Simulation summary

Task: estimate the HISS result for oxygen on the arsenic site near the Al2O3/In0.5Ga0.5As(001) interface (As-terminated In0.5Ga0.5As) (7.3 Å into the In0.5Ga0.5As from interface 1, the upper As-terminated (001) face of In0.5Ga0.5As against Al2O3, at a site bonded to 2 Ga + 2 In) (remark: one site in one model; shallow levels aren't counted).
Answer: energetically favoured charge state with EF at the top of the In0.5Ga0.5As valence band 1 e and stable charge state for the Fermi level at the In0.5Ga0.5As conduction band minimum -1 e

Task: estimate the HISS result for a P vacancy with added F near the interface of pseudomorphic In0.5Ga0.5As on InP(001) (2.3 Å into the InP from interface 1) (remark: one site in one model; shallow levels aren't counted; includes a wider rearrangement of the stack).
Answer: energetically favoured charge state with EF at the top of the In0.5Ga0.5As valence band 2 e and stable charge state for the Fermi level at the In0.5Ga0.5As conduction band minimum 0.00 e